DFT results

## HfZrNbSe6 (hafnium zirconium niobium selenide), 2D sheet, both in-plane lattice constants changed by +1.5%
GGA-PBE results
energy difference ΔE with respect to the unstrained lattice: 4.290 meV atom⁻¹
average in-plane stress (tensile positive): 1.146 N/m

## monoclinic Ta5NbN6 (tantalum niobium nitride) in Cm, monoclinic, ε_[010] = -2%, uniaxial
PET-OMat-S (machine-learned potential) results
energy difference ΔE with respect to the unstrained lattice: 8.439 meV atom⁻¹
uniaxial normal stress (compression negative): -11.65 GPa

## trigonal S in P3121, trigonal, biaxially strained by +2.25% in the (0001) plane
r²SCAN+D4 results
energy difference ΔE with respect to the unstrained lattice: 0.993 meV atom⁻¹
⟨σ_∥⟩ (tension positive): 0.341 GPa

## tetragonal intermetallic Nb2MoRu9 in P4/mmm, tetragonal, biaxially strained by -4.5% in the (110) plane
PET-OMat-S (machine-learned potential) results
energy difference ΔE with respect to the unstrained lattice: 104.3 meV atom⁻¹
⟨σ_∥⟩ (tension positive): -27.09 GPa

## LaCuOS in P4/nmm, +2% biaxial strain in the (001) plane
GGA-PBEsol results
energy difference ΔE with respect to the unstrained lattice: 6.306 meV atom⁻¹
⟨σ_∥⟩ (tension positive): 3.110 GPa

## orthorhombic NbMnB4 (niobium manganese boride) in Pmmm, orthorhombic, ε = +3% along [010], all other strain components zero
MACE-MPA-0 (machine-learned potential) results
energy difference ΔE with respect to the unstrained lattice: 7.304 meV atom⁻¹
uniaxial normal stress (compression negative): 9.122 GPa

## cubic BaZrO3 in Pm-3m, +3% biaxial strain in the (001) plane
PET-MAD-S 1.6+D3(BJ) (machine-learned potential) results
energy difference ΔE with respect to the unstrained lattice: 26.84 meV atom⁻¹
⟨σ_∥⟩ (tension positive): 9.096 GPa

## orthorhombic intermetallic PdZnAl6 in Pmmm, orthorhombic, ε_[100] = -1%, uniaxial
PET-MAD-S 1.6 (machine-learned potential) results
energy difference ΔE with respect to the unstrained lattice: 0.433 meV atom⁻¹
uniaxial normal stress (compression negative): -0.939 GPa

## cubic perovskite BaTiO3, biaxially strained by +1.6% in the (110) plane
CHGNet 0.3.0 (machine-learned potential) results
energy difference ΔE with respect to the unstrained lattice: 6.262 meV atom⁻¹
⟨σ_∥⟩ (tension positive): 4.651 GPa

## Hf3Ti4N7 in R-3m, +0.8% biaxial strain in the (0001) plane
PET-MAD-S 1.6 (machine-learned potential) results
energy difference ΔE with respect to the unstrained lattice: 1.657 meV atom⁻¹
⟨σ_∥⟩ (tension positive): 3.172 GPa

## CrFeB8 in P2/m, -3% uniaxial strain along [100]
MACE-MPA-0 (machine-learned potential) results
energy difference ΔE with respect to the unstrained lattice: 9.658 meV atom⁻¹
uniaxial normal stress (compression negative): -14.09 GPa

## orthorhombic Al4 Ge3 Si1 Y4 in Amm2, orthorhombic, (001) biaxial strain, ε_∥ = +3%, ε_⊥ = 0
PET-MAD-S 1.6 (machine-learned potential) results
energy difference ΔE with respect to the unstrained lattice: 21.34 meV atom⁻¹
⟨σ_∥⟩ (tension positive): 5.302 GPa

## MgZn5S6 in Cm, +2% uniaxial strain along [001]
GGA-PBE results
energy difference ΔE with respect to the unstrained lattice: 1.753 meV atom⁻¹
uniaxial normal stress (compression negative): 1.433 GPa

## GeSi5N8 in Pm, +3% biaxial strain in the (010) plane
PET-MAD-S 1.6 (machine-learned potential) results
energy difference ΔE with respect to the unstrained lattice: 30.53 meV atom⁻¹
⟨σ_∥⟩ (tension positive): 14.66 GPa

## Fe1 P1 Te3, 2D sheet, uniaxial strain ε_yy = +4%, y in-plane and ⊥ shortest lattice vector
GGA-PBEsol results
energy difference ΔE with respect to the unstrained lattice: 11.48 meV atom⁻¹
2D uniaxial stress σ (positive in tension): 2.355 N/m

## Ti2Nb2CN3 in I4/mmm, +2.4% shear strain between [110] and [001]
PET-MAD-S 1.6 (machine-learned potential) results
energy difference ΔE with respect to the unstrained lattice: 1.668 meV atom⁻¹
shearing stress: 2.182 GPa

## monoclinic Pb1 S1 Sn1 Te1 in C2/m, monoclinic, ε = +1% along [010], all other strain components zero
GGA-PBE results
energy difference ΔE with respect to the unstrained lattice: 0.699 meV atom⁻¹
uniaxial normal stress (compression negative): 0.772 GPa

## monoclinic ZrCl4 (zirconium chloride) in P2/c, monoclinic, ε_[100] = +1.2%, uniaxial
PBE+D3(BJ) results
energy difference ΔE with respect to the unstrained lattice: 0.063 meV atom⁻¹
uniaxial normal stress (compression negative): 0.140 GPa

## β-Si3N4 in P63/m, hexagonal, biaxially strained by -2% in the (0001) plane
GGA-PBEsol results
remark: doubtful
energy difference ΔE with respect to the unstrained lattice: 14.89 meV atom⁻¹

## monoclinic Na2CO3, biaxially strained by -1.2% in the (001) plane
MACE-MPA-0 (machine-learned potential) results
energy difference ΔE with respect to the unstrained lattice: 1.213 meV atom⁻¹
⟨σ_∥⟩ (tension positive): -1.345 GPa

## zinc-blende CuBr, ε_[110] = +0.8%, uniaxial
GFN1-xTB (tight binding) results
energy difference ΔE with respect to the unstrained lattice: 0.167 meV atom⁻¹
uniaxial normal stress (compression negative): 0.279 GPa

## orthorhombic As1 In3 P2 in Pmm2, orthorhombic, biaxially strained by -2% in the (001) plane
r²SCAN results
energy difference ΔE with respect to the unstrained lattice: 6.145 meV atom⁻¹
⟨σ_∥⟩ (tension positive): -1.884 GPa

## wurtzite InAs, biaxially strained by -4.5% in the (0001) plane
r²SCAN+D4 results
energy difference ΔE with respect to the unstrained lattice: 49.79 meV atom⁻¹
⟨σ_∥⟩ (tension positive): -6.605 GPa

## rhombohedral As1 Bi1 Fe2 O6 in R3, rhombohedral, (0001) biaxial strain, ε_∥ = +3%, ε_⊥ = 0
PET-OMat-S (machine-learned potential) results
energy difference ΔE with respect to the unstrained lattice: 15.57 meV atom⁻¹
⟨σ_∥⟩ (tension positive): 6.058 GPa